Calculated properties

According to r2SCAN, an O atom (bonded to 2 In and 1 Ga at 1.81 to 2.13 Å) in amorphous In-Ga mixed oxide with a molar In-to-Ga ratio of 1:1 (undefected host, quenched structure no. 8) (remark: such values missed their lab check; a learned potential made the glass) has a nuclear quadrupole coupling constant C_Q of ¹⁷O of 5.73 MHz and an asymmetry parameter η of the electric field gradient tensor of 0.29.

According to rev-vdW-DF2, an ordered monolayer of the alcohol C12H26O (R-OH → RO* + H*, R = dodecyl, H* on a surface anion) on clean β-Ga2O3(010) slab (areal density 4.37 nm⁻², 3-molecule supercell) (remark: this kind of calculation missed its lab check; such tilts were far too large) has an average angle between the molecular tails and the surface normal of 39.7 deg.

At the harmonic transition-state theory on r2SCAN+rVV10//rev-vdW-DF2 level, CH3CH2OH* → CH2CH2OH* + H* on Cp-precovered Ir(111) (1.9 Cp/nm²) (in-plane cell area 1.61 nm²) (remark: the same calculation in rev-vdW-DF2 missed its lab check on clean surfaces' barriers; the layer has a lower arrangement that the search missed; any barrier to entering the layer is left out) shows a log10 of the reactive sticking coefficient at 300 °C, neglecting site blocking by the layer of -3.0.

At the r2SCAN on r2SCAN+rVV10 geometries level, a C atom (in C2H5Zn; bonded to 2 H, C and Zn) of the adsorbed product of the step ZnEt2 → ZnEt* + Et* on bare TiN(100) (coverage 0.86 per nm²) (remark: the product may have lower forms) shows a Bader charge on C in the ground state of -0.37 e, a Q_Bader of C (final state, incl. core-hole charge) of -1.13 e and a Bader electrons gained by the adsorbate upon core-hole creation (overestimates the charge transfer) of 0.62.

According to a mean-field microkinetic model on r2SCAN+rVV10//rev-vdW-DF2 (worse than guessing on published processes), the NiCp2/purge/Al(CH3)3/purge sequence for thermal Ni2Al3 ALD on Ni2Al3(10-11) with Al termination (doses: 10 Pa for 2 s then 100 Pa for 10 s, with 5 s purges) (remark: this model missed its lab check; the model has no sink for the precursor's carbon, so any that stays limits growth; the cycles deposit an excess of the co-reactant's metal, with solid C favoured; the co-reactant alone keeps depositing its own metal) has a net GPC (Al, 400 °C) of 68 atoms/nm² and a net GPC (Ni, 400 °C) of 0.00 atoms/nm².

According to LAK on r2SCAN geometries, an O atom (of a hydroxyl; neighbours Ga at 2.08 Å (which has 5 O), In at 2.18 Å (5 O), In at 2.38 Å (6 O); H at 0.989 Å; 0.99 Å from the defect) at interstitial H (charge +1; as a hydroxyl; nearest metals Ga at 2.4 Å, Zn at 2.5 Å, In at 2.6 Å, In at 2.8 Å and Zn at 3.4 Å) in amorphous In-Ga-Zn-O (In:Ga:Zn = 1:4:1) (remark: such values missed their lab check; a learned potential made the glass) has a nuclear quadrupole coupling constant C_Q of ¹⁷O of -5.53 MHz and an asymmetry parameter η of the electric field gradient tensor of 0.40.

At the r2SCAN + harmonic transition-state theory level, a regular Si-O bond near the interface of SiO2 on the polar faces of 4H-SiC (model 4) (1.4 Å into the amorphous SiO2 from interface 1, the Si face, (0001), of 4H-SiC against SiO2, total charge 0, reaction: Si-O + H2 → Si-H + H-O) (remark: one path at one site in one model; only H's modes are counted; no tunnelling; not checked against measurements) shows a forward-rate isotope ratio, H over D, at T = 125 °C of 1.3, a forward-rate isotope ratio, H over D, at T = 400 °C of 1.6, a reverse H/D kinetic isotope effect at 125 °C of 3.6 and a reverse H/D kinetic isotope effect at 400 °C of 2.4.

At the r2SCAN ΔSCF on r2SCAN+rVV10 geometries level, an N atom (bonded to 2 C and Al, and to Rh of the surface; one of 3 alike) of intact adsorbed Al(NMe2)3 on clean Rh(111) (at a coverage of 1.01/nm²) (remark: not checked against measurements) shows a core-level N 1s binding-energy shift (relative to N bonded to 2 C and Al in gaseous Al(NMe2)3, after adding the adsorbate-free surface's work function) of 0.31 eV, an initial-state part of the N 1s shift (relative to N bonded to 2 C and Al in gaseous Al(NMe2)3, after adding the adsorbate-free surface's work function) of 3.01 eV and a final-state (screening) part of the N 1s shift (relative to N bonded to 2 C and Al in gaseous Al(NMe2)3, after adding the adsorbate-free surface's work function) of -2.70 eV.